First-principles data

Compound, System, Method, Remark, Formation energy of substitutional Ta on the Ti site (referenced to the elemental solids) [eV]
one tantalum atom incorporated substitutionally on the titanium sublattice 4.5 Å beneath the C49-TiSi₂(021) surface terminated by silicon, axes labelled so that a < c < b, RPBE on rescaled rev-vdW-DF2 geometries, the same calculation in rev-vdW-DF2 missed its lab check on pure metals; the real surface would probably be partly covered by its own adatoms, 0.53